reaction TiCpCl3* → TiCl3* + (Cp)* on Al-terminated γ-TiAl(110) precovered with 6.6 H per nm², cell cross-section 1.37 nm^2
functional: harmonic transition-state theory on RPBE//rev-vdW-DF2
remark: the layer rearranges into a lower form than its reference; counts from the reactant's rearranged layer; the top may be too high, as its layer is in a higher form than the reactant's; DFT didn't follow the whole path; may be too fast, as any rise to the separated fragments isn't counted
log10 k$_f$(200 °C) in s⁻¹: -0.7
log10 k$_f$(300 °C) in s⁻¹: 1.7
log10 k$_f$(400 °C) in s⁻¹: 3.3

elementary step Ir(CH$_2$CHCH$_2$)$_2$* + O* → Ir(CH$_2$CHCH$_2$)(CH$_2$CHCH)* + OH* on Ir(100)
functional: harmonic transition-state theory on optB88-vdW//rev-vdW-DF2
remark: the same calculation in rev-vdW-DF2 missed its lab check on barriers
log10 k$_{fwd}$ (s⁻¹ per site, unit coverages) at 200 °C: 4.4
log10 k$_{fwd}$ (s⁻¹ per site, unit coverages) at 300 °C: 5.8
log10 k$_{fwd}$ (s⁻¹ per site, unit coverages) at 400 °C: 6.8
log₁₀(k_−1/s⁻¹), reverse step, per site with θ = 1 for each reacting adsorbate, T = 300 °C: 2.7

Ru(C$_2$H$_5$)Cl(CO)$_3$(ads) → RuCl(CO)$_3$(ads) + C$_2$H$_5$(ads) on mixed-terminated (Al/Ru) RuAl(110)
functional: harmonic transition-state theory on optB88-vdW//rev-vdW-DF2
remark: the same calculation in rev-vdW-DF2 missed its lab check on barriers; a ligand is bound by another atom than usual
log10 k$_f$(200 °C) in s⁻¹: -3.4
log10 k$_f$(300 °C) in s⁻¹: -0.5
log10 k$_f$(400 °C) in s⁻¹: 1.5

surface reaction SiBrCl$_2$(ads) → SiBrCl(ads) + Cl(ads) on ScSi(010) with mixed Sc/Si termination (c < a < b)
functional: harmonic transition-state theory on r²SCAN+rVV10//rev-vdW-DF2
remark: the same calculation in rev-vdW-DF2 missed its lab check on barriers; the barrier may be too low, as DFT didn't follow the whole path
log10 k$_f$(200 °C) in s⁻¹: 11.5
log10 k$_f$(300 °C) in s⁻¹: 11.6
log10 k$_f$(400 °C) in s⁻¹: 11.8
log₁₀(k_−1/s⁻¹), reverse step, per site with θ = 1 for each reacting adsorbate, T = 300 °C: 0.5

the reaction SiHI3* → SiHI2* + I* on Si-terminated Mo5Si3(110)
functional: harmonic transition-state theory on rev-vdW-DF2
remark: this method missed its lab check on barriers; it probably has a faster way to split; DFT didn't follow the whole path
log10 k$_f$(200 °C) in s⁻¹: 10.6
log10 k$_f$(300 °C) in s⁻¹: 11.0
log10 k$_f$(400 °C) in s⁻¹: 11.2
log₁₀(k_−1/s⁻¹), reverse step, per site with θ = 1 for each reacting adsorbate, T = 300 °C: -9.2
log10 γ at 300 °C, γ = reaction probability per gas-surface collision: 0.0

CH$_3$NH$_2$(ads) → CH$_3$NH(ads) + H(ads) on Al-terminated Ni$_2$Al$_3$(10$\bar{1}$1)
functional: harmonic transition-state theory on optB88-vdW//rev-vdW-DF2
remark: the same calculation in rev-vdW-DF2 missed its lab check on barriers
log10 k$_f$(200 °C) in s⁻¹: 6.8
log10 k$_f$(300 °C) in s⁻¹: 7.9
log10 k$_f$(400 °C) in s⁻¹: 8.6
log₁₀(k_−1/s⁻¹), reverse step, per site with θ = 1 for each reacting adsorbate, T = 300 °C: -1.3
log10 γ at 300 °C, γ = reaction probability per gas-surface collision: 0.0

surface reaction SiCl$_2$CH$_3$(a) → CH$_3$(a) + SiCl$_2$(a) on NiSi(010) terminated by both Ni and Si atoms (cell with b < a < c)
functional: harmonic transition-state theory on optB88-vdW//rev-vdW-DF2
remark: the same calculation in rev-vdW-DF2 missed its lab check on barriers
log10 k$_f$(200 °C) in s⁻¹: 1.1
log10 k$_f$(300 °C) in s⁻¹: 3.1
log10 k$_f$(400 °C) in s⁻¹: 4.5
log₁₀(k_−1/s⁻¹), reverse step, per site with θ = 1 for each reacting adsorbate, T = 300 °C: -0.5

SiH$_2$Cl$_2$* → SiHCl$_2$* + H* over Si-terminated CoSi$_2$(111) in the presence of 0.7 iPr-DAD per nm², 1.49 nm² cell, iPr-dad: 1,4-diisopropyl-1,4-diazabutadiene
functional: harmonic transition-state theory on r²SCAN+rVV10//rev-vdW-DF2
remark: the same calculation in rev-vdW-DF2 missed its lab check on clean surfaces' barriers; the saddle is mainly another motion than the bond's breaking
log10 k$_f$(200 °C) in s⁻¹: 9.7
log10 k$_f$(300 °C) in s⁻¹: 10.1
log10 k$_f$(400 °C) in s⁻¹: 10.4
log₁₀(k_−1/s⁻¹), reverse step, per site with θ = 1 for each reacting adsorbate, T = 300 °C: -2.1
log10 of the reactive sticking probability at 300 °C, assuming no blocking by the layer: -2.1

the reaction Al(EtCp)Cl* → Al(EtCp)* + Cl* on Al/Ir-terminated IrAl(110)
functional: harmonic transition-state theory on RPBE//rev-vdW-DF2
remark: an adsorbate's ring lies on the surface, and has nearly left its metal
log10 k$_f$(200 °C) in s⁻¹: -4.0
log10 k$_f$(300 °C) in s⁻¹: -1.2
log10 k$_f$(400 °C) in s⁻¹: 0.7

surface reaction TiI4(a) → TiI3(a) + I(a) on the Al termination of Al3Ti(110) in the presence of 17.1 preadsorbed Al atoms per nm², 1.4 nm² cell
functional: harmonic transition-state theory on r²SCAN+rVV10//rev-vdW-DF2
remark: the same calculation in rev-vdW-DF2 missed its lab check on clean surfaces' barriers; an adsorbed state may be short-lived; it may split as it lands; the saddle has no imaginary mode on a rigid slab; may be too fast, as any rise to the separated fragments isn't counted
log10 k$_f$(200 °C) in s⁻¹: 11.7
log10 k$_f$(300 °C) in s⁻¹: 11.8
log10 k$_f$(400 °C) in s⁻¹: 11.8

Si$_3$H$_8$* + Cl* → SiH$_3$SiH$_2$SiH$_2$* + HCl* on NbSi$_2$(10$\bar{1}$2) (Si termination, precovered with 9.1 Cl per nm²), cell cross-section 1.53 nm^2
functional: harmonic transition-state theory on RPBE//rev-vdW-DF2
remark: the surface itself rearranges; an adsorbed state may be short-lived; it may split as it lands; the layer rearranges into a higher form than its reference, and a lower one may exist; the layer has a lower arrangement that the search missed; the barrier may be too high, as the path starts above the reactants' lowest state; the search may have missed a lower arrangement of the layer; may include a further rebuilding of the surface
log10 k$_{fwd}$ (s⁻¹ per site, unit coverages) at 200 °C: -23.2
log10 k$_{fwd}$ (s⁻¹ per site, unit coverages) at 300 °C: -17.2
log10 k$_{fwd}$ (s⁻¹ per site, unit coverages) at 400 °C: -12.9

dissociation of adsorbed NH$_3$ into NH$_2$* and H* on Ru(0001) bearing 1.3 hexafluoroacetylacetonate per nm², 1.59 nm² cell, hfac: hexafluoroacetylacetonate
functional: harmonic transition-state theory on rev-vdW-DF2
remark: this method missed its lab check on clean surfaces' barriers
log10 k$_f$(200 °C) in s⁻¹: -0.5
log10 k$_f$(300 °C) in s⁻¹: 2.0
log10 k$_f$(400 °C) in s⁻¹: 3.8
log₁₀(k_−1/s⁻¹), reverse step, per site with θ = 1 for each reacting adsorbate, T = 300 °C: 2.8